Relaxed structures from a DFT study of an O vacancy holding one H in amorphous In2O3 (in cells of 150 atoms)

They can include metastable forms and reference structures, such as a clean host or a free molecule. Learned potentials proposed many of the starting structures, and made any amorphous part.

A periodic cell (HIn60O89, charge +1), relaxed in HSE06:
150
Lattice="12.4864 0 0 0 12.4864 0 0 0 12.4864" pbc="T T T"
In 8.282 3.032 0.249
O 1.839 10.866 0.163
O 7.205 1.087 0.319
O 6.261 3.904 0.31
In 11.08 4.855 0.357
O 8.958 5.164 0.45
In 2.629 0.31 0.678
O 3.228 4.588 0.677
O 4.71 12.395 0.718
In 11.932 1.638 0.762
O 11.118 6.92 0.846
In 2.693 6.562 0.911
O 6.739 7.139 0.936
In 8.908 7.223 1.046
O 9.739 12.228 0.999
In 5.251 2.076 1.162
O 1.327 8.076 1.232
O 0.085 3.76 1.339
O 3.904 9.756 1.732
In 10.683 10.468 1.694
In 6.011 5.34 1.841
In 5.609 8.615 1.937
O 9.158 9.026 1.965
O 2.976 1.836 2.112
O 6.916 11.075 2.143
O 8.458 2.679 2.245
In 7.966 0.568 2.279
O 4.402 6.779 2.251
In 1.863 9.889 2.377
O 12.207 0.765 2.555
In 2.91 3.864 2.564
O 5.014 3.714 2.743
In 12.441 7.346 2.7
O 12.271 9.555 2.724
In 4.779 11.637 2.728
O 2.509 11.857 2.72
O 1.745 5.794 2.89
O 5.854 1.057 2.972
O 7.65 5.594 3.122
O 10.99 5.817 3.229
In 12.361 4.3 3.647
In 8.321 9.986 3.627
In 1.572 1.016 3.668
O 10.291 11.094 3.731
In 8.902 3.99 3.806
O 6.604 8.587 3.78
O 2.466 8.698 4.014
O 1.624 3.22 4.057
In 3.288 6.825 4.113
O 8.627 0.615 4.216
In 10.707 0.743 4.209
O 10.729 3.04 4.287
In 5.854 2.572 4.357
O 4.676 11.01 4.692
In 7.083 6.661 4.827
O 12.41 7.748 4.805
In 11.597 9.796 4.83
O 9.716 8.549 4.893
O 5.075 6.344 5.059
O 0.018 1.198 5.191
O 7.644 3.114 5.221
In 10.621 6.619 5.247
O 0.777 10.935 5.362
O 7.73 10.587 5.535
O 2.775 1.071 5.568
O 4.624 3.581 5.59
O 8.855 5.548 5.563
O 12.061 4.992 5.724
In 5.879 9.559 5.661
O 2.483 5.765 5.807
In 2.614 3.256 5.936
In 2.316 9.611 5.86
In 8.029 1.075 6.202
O 5.859 1.239 6.301
In 4.419 12.295 6.277
In 11.521 2.904 6.432
O 4.122 8.618 6.378
O 10.132 1.189 6.495
O 7.197 7.963 6.496
In 0.768 6.632 6.614
In 1.061 0.17 6.653
In 8.982 9.343 6.671
In 4.286 5.868 6.94
O 10.857 10.361 6.977
O 0.995 2.92 7.184
O 2.766 11.345 7.165
In 8.48 4.443 7.292
O 11.19 7.306 7.26
O 1.297 8.552 7.358
In 5.558 3.158 7.479
O 6.351 5.266 7.494
O 5.502 10.695 7.605
O 7.655 2.638 7.793
O 3.548 3.987 7.796
O 10.491 3.926 8.073
In 10.344 12.25 8.138
O 8.161 12.33 8.071
O 12.269 0.638 8.243
In 12.084 9.242 8.335
In 7.122 7.108 8.4
In 4.372 8.912 8.408
O 8.479 9.186 8.646
O 0.816 5.88 8.71
O 3.766 6.943 8.671
In 1.702 3.962 8.812
O 8.811 5.986 8.78
In 11.09 6.064 8.909
In 7.046 10.787 9.057
O 2.569 1.014 9.205
In 2.655 11.397 9.21
O 0.73 10.81 9.334
O 5.556 2.617 9.534
O 6.136 8.54 9.493
In 7.576 1.553 9.565
O 10.594 10.869 9.809
O 9.696 1.134 9.899
O 11.315 8.008 9.954
O 3.84 10.027 10.038
In 0.63 1.113 10.096
In 10.492 3.094 10.103
O 0.257 3.163 10.218
In 2.354 6.731 10.188
O 6.207 12.46 10.256
In 4.389 1.074 10.387
O 2.957 4.576 10.438
In 9.542 9.157 10.497
O 8.316 3.344 10.629
O 6.325 5.783 10.557
O 10.639 5.148 10.74
In 8.429 5.496 10.841
O 1.508 8.613 10.93
In 5.006 4.164 11.011
O 8.151 10.817 11.103
H 3.33 12.192 11.119
In 0.236 10.621 11.295
O 8.478 7.611 11.415
In 6.083 7.696 11.427
In 9.835 12.142 11.392
O 11.935 0.121 11.588
O 3.87 7.399 11.783
O 4.152 2.399 11.904
O 1.061 5.919 11.858
In 12.377 7.734 11.912
In 1.672 3.802 12.005
In 3.409 9.491 12.02
O 1.369 1.699 12.187
O 10.47 2.759 12.297
O 5.663 9.549 12.338
O 11.186 9.646 12.261
In 6.54 11.493 12.361

A periodic cell (HIn60O89, charge +1), relaxed in r2SCAN:
150
Lattice="12.4864 0 0 0 12.4864 0 0 0 12.4864" pbc="T T T"
In 8.267 3.037 0.225
O 7.211 1.093 0.27
O 6.227 3.919 0.263
In 11.1 4.839 0.337
O 8.962 5.141 0.43
O 1.616 10.872 0.356
O 3.269 4.612 0.646
In 2.618 0.253 0.653
In 11.938 1.6 0.729
O 4.717 12.445 0.74
O 11.13 6.904 0.849
In 2.705 6.596 0.855
O 6.701 7.17 0.908
O 9.73 12.246 1.003
In 5.189 2.104 1.148
In 8.879 7.16 1.133
O 1.311 8.085 1.2
O 0.146 3.738 1.28
O 3.878 9.798 1.726
In 10.665 10.457 1.671
In 5.992 5.373 1.818
In 5.621 8.692 1.91
O 9.124 9.023 1.956
O 2.981 1.864 2.054
O 6.873 11.051 2.134
In 7.947 0.585 2.245
O 8.381 2.721 2.245
O 4.384 6.832 2.212
In 1.796 9.93 2.37
O 12.21 0.739 2.54
In 2.896 3.894 2.541
O 5.018 3.752 2.737
In 12.434 7.32 2.677
O 12.216 9.514 2.726
In 4.765 11.68 2.747
O 2.538 11.879 2.763
O 1.712 5.794 2.868
O 5.859 1.086 2.964
O 7.732 5.709 3.011
O 10.925 5.759 3.216
In 12.372 4.296 3.644
In 8.317 10.027 3.629
In 1.571 1.027 3.653
O 10.274 11.096 3.719
In 8.955 4.06 3.754
O 6.606 8.617 3.771
O 1.631 3.211 4.043
O 2.405 8.683 3.956
In 3.309 6.848 4.088
O 8.597 0.592 4.184
In 10.697 0.737 4.192
In 5.918 2.622 4.335
O 10.739 3.02 4.259
O 4.639 11.003 4.696
In 7.129 6.713 4.784
O 12.402 7.725 4.791
In 11.567 9.786 4.826
O 9.669 8.533 4.884
O 5.128 6.285 4.954
O 0.019 1.214 5.182
O 7.712 3.157 5.212
In 10.624 6.616 5.25
O 0.749 10.96 5.299
O 8.846 5.577 5.535
O 2.784 1.082 5.558
O 4.659 3.604 5.588
In 5.877 9.573 5.638
O 7.728 10.613 5.569
O 12.07 4.988 5.724
O 2.507 5.729 5.761
In 2.304 9.636 5.781
In 2.63 3.245 5.92
In 8.024 1.008 6.186
O 4.107 8.559 6.231
O 5.872 1.232 6.254
In 4.403 12.311 6.277
In 11.526 2.87 6.43
O 10.124 1.138 6.452
O 7.138 7.962 6.523
In 0.802 6.633 6.589
In 1.054 0.177 6.652
In 8.964 9.303 6.697
In 4.352 5.763 6.843
O 10.843 10.347 6.948
O 2.733 11.333 7.105
O 1.01 2.901 7.179
In 8.469 4.41 7.242
O 11.198 7.335 7.253
O 1.324 8.567 7.329
In 5.571 3.092 7.487
O 6.372 5.213 7.485
O 5.419 10.691 7.625
O 7.677 2.579 7.771
O 3.565 3.92 7.796
O 10.497 3.91 8.049
In 10.337 12.227 8.124
O 8.148 12.264 8.062
O 12.23 0.704 8.211
In 4.323 8.828 8.26
In 12.078 9.238 8.32
In 7.073 7.074 8.444
O 3.828 6.836 8.595
O 0.842 5.899 8.685
O 8.82 5.976 8.742
O 8.466 9.095 8.68
In 1.714 3.965 8.801
In 11.094 6.056 8.885
In 7.037 10.722 9.061
O 2.617 0.885 9.2
In 2.688 11.195 9.15
O 0.69 10.863 9.281
O 5.571 2.55 9.536
O 6.041 8.619 9.475
H 3.231 9.441 9.518
In 7.574 1.526 9.566
O 10.587 10.836 9.784
O 9.688 1.116 9.87
O 11.354 7.985 9.961
In 0.673 1.069 10.055
In 10.509 3.07 10.083
In 2.394 6.752 10.144
O 0.287 3.147 10.212
O 6.228 12.406 10.245
In 4.379 0.949 10.389
O 2.981 4.591 10.418
O 6.331 5.819 10.468
In 9.559 9.123 10.539
O 8.315 3.347 10.599
O 10.662 5.132 10.721
In 8.45 5.501 10.817
In 5.016 4.13 10.947
O 1.55 8.739 10.926
O 3.497 11.521 11.028
O 8.155 10.779 11.121
In 0.213 10.639 11.271
O 8.46 7.589 11.433
In 6.071 7.715 11.408
In 9.806 12.13 11.38
O 11.893 0.129 11.545
O 3.854 7.502 11.709
O 4.096 2.353 11.844
O 1.105 5.959 11.802
In 12.406 7.755 11.911
In 1.714 3.764 11.986
O 1.385 1.64 12.138
In 3.374 9.634 12.069
O 11.147 9.633 12.233
O 10.464 2.749 12.29
O 5.622 9.588 12.275
In 6.512 11.514 12.334

A periodic cell (HIn60O89, charge +1), relaxed in HSE06:
150
Lattice="12.4864 0 0 0 12.4864 0 0 0 12.4864" pbc="T T T"
In 8.27 3.023 0.226
O 7.194 1.085 0.314
O 6.232 3.892 0.274
In 11.065 4.85 0.339
O 1.722 10.904 0.312
O 8.946 5.16 0.428
O 3.235 4.603 0.639
In 2.614 0.305 0.715
In 11.944 1.626 0.712
O 4.697 12.414 0.734
O 11.125 6.916 0.808
In 2.71 6.595 0.854
O 6.732 7.135 0.917
In 8.906 7.219 1.023
O 9.743 12.232 0.973
In 5.225 2.077 1.149
O 0.129 3.769 1.234
O 1.319 8.078 1.217
O 3.906 9.782 1.742
In 10.668 10.462 1.663
In 6.002 5.34 1.815
In 5.613 8.626 1.92
O 9.146 9.019 1.947
O 2.969 1.864 2.104
O 6.916 11.084 2.142
O 8.456 2.687 2.224
O 4.393 6.798 2.213
In 7.962 0.577 2.266
In 1.827 9.923 2.365
O 12.207 0.796 2.532
In 2.89 3.895 2.533
O 4.998 3.731 2.725
In 12.445 7.342 2.68
O 12.239 9.542 2.708
In 4.785 11.659 2.734
O 2.529 11.874 2.775
O 1.743 5.797 2.865
O 5.854 1.079 2.967
O 7.646 5.595 3.097
O 10.994 5.804 3.202
In 8.32 9.993 3.615
In 1.564 1.038 3.658
In 12.363 4.312 3.668
O 10.273 11.094 3.704
In 8.899 3.993 3.786
O 6.606 8.589 3.763
O 1.617 3.233 4.043
O 2.423 8.692 3.969
In 3.286 6.839 4.088
O 8.628 0.613 4.199
In 10.707 0.75 4.182
In 5.845 2.603 4.341
O 10.727 3.047 4.274
O 4.695 11.031 4.687
In 7.087 6.67 4.807
O 12.388 7.741 4.787
In 11.561 9.786 4.81
O 9.681 8.531 4.882
O 5.08 6.315 4.998
O 0.012 1.21 5.175
O 7.642 3.112 5.2
In 10.612 6.614 5.236
O 0.736 10.938 5.319
O 8.845 5.548 5.545
O 7.725 10.572 5.538
O 2.763 1.085 5.562
O 4.62 3.596 5.594
In 5.877 9.566 5.629
O 12.051 4.998 5.726
O 2.475 5.761 5.778
In 2.281 9.616 5.803
In 2.6 3.24 5.928
In 8.024 1.073 6.179
O 5.85 1.238 6.285
O 4.106 8.615 6.26
In 4.398 12.309 6.264
In 11.512 2.894 6.436
O 10.127 1.188 6.471
O 7.144 7.947 6.511
In 1.038 0.15 6.627
In 0.765 6.64 6.597
In 8.96 9.306 6.677
In 4.307 5.768 6.866
O 10.827 10.35 6.943
O 2.734 11.345 7.092
O 0.984 2.934 7.186
O 11.169 7.311 7.25
In 8.468 4.447 7.281
O 1.265 8.57 7.315
In 5.553 3.107 7.488
O 6.351 5.229 7.485
O 5.442 10.692 7.639
O 7.663 2.626 7.771
O 3.539 3.926 7.791
O 8.157 12.311 8.032
O 10.486 3.929 8.066
In 10.337 12.25 8.108
O 12.26 0.66 8.207
In 4.35 8.845 8.282
In 12.056 9.262 8.321
In 7.058 7.086 8.428
O 3.817 6.851 8.6
O 0.828 5.911 8.695
O 8.441 9.142 8.652
In 1.698 3.992 8.803
O 8.791 5.996 8.764
In 11.086 6.071 8.898
In 7.056 10.776 9.04
In 2.68 11.17 9.131
O 2.625 0.836 9.286
O 0.693 10.838 9.312
H 3.087 9.352 9.4
In 7.589 1.55 9.546
O 5.554 2.54 9.525
O 6.045 8.585 9.49
O 10.567 10.851 9.748
O 9.698 1.127 9.873
O 11.339 8.006 9.95
In 0.679 1.07 10.053
In 10.509 3.079 10.089
O 0.285 3.136 10.205
In 2.407 6.767 10.151
O 6.301 12.442 10.256
In 4.417 0.899 10.411
O 2.974 4.576 10.422
O 6.313 5.786 10.517
In 9.548 9.144 10.493
O 8.315 3.341 10.612
O 10.644 5.136 10.718
In 8.423 5.488 10.818
O 3.712 11.373 10.885
In 5.002 4.09 10.959
O 1.56 8.734 10.95
O 8.175 10.784 11.115
In 0.267 10.637 11.302
O 8.464 7.599 11.393
In 6.072 7.694 11.419
In 9.841 12.121 11.359
O 11.927 0.125 11.539
O 3.866 7.523 11.73
O 1.127 5.989 11.782
O 4.139 2.303 11.86
In 12.414 7.763 11.9
In 1.672 3.797 11.979
In 3.444 9.651 12.073
O 1.393 1.663 12.159
O 11.179 9.657 12.224
O 10.462 2.755 12.281
O 5.69 9.555 12.337
In 6.55 11.497 12.35
